Computed values

[DFT-HSE06] diamond (C), substitutional Hf, charge -1, spin 1/2, about D2d symmetry, nucleus: C with 4 C at 1.54 Å, 5.28 Å from the atom with the most spin, mean of 8 alike: ¹³C Fermi contact term a = 3.72 MHz, b(¹³C) (where A∥ = a + 2b) = 0.08 MHz, Voronoi spin population of the atom = 0.002 electrons
[PBEsol on HSE06 geometries] 3C-SiC (F-43m), C on Si's site next to C on Si's site, 3C polytype, charge +1, spin 1/2, about Cs symmetry, nucleus: C with 4 Si at 1.88 to 1.89 Å, 2.93 Å from the atom with the most spin, mean of 2 alike: ¹³C Fermi contact term a = 11.2 MHz, b(¹³C) (where A∥ = a + 2b) = 4.39 MHz, Voronoi spin population of the atom = 0.041 electrons